First-principles data

DD-PBE0 on HSE06 geometries predicts that B on N's site in h-BN [P63/mmc] (at the measured lattice, charge +1, spin 1/2, about C1 symmetry, nucleus: B with 2 N at 1.44 to 1.45 Å and 1 B at 1.69 Å, 1.69 Å from the atom with the most spin) (remark: the state is in doubt) has an a_iso(¹¹B) of -7.40 MHz, an axial part b of the boron-11 hyperfine tensor (where A∥ = a + 2b) of 2.56 MHz, a boron-11 quadrupole coupling constant (QCC) of 4.45 MHz and an atomic spin population (Voronoi partitioning) of 0.011 electrons.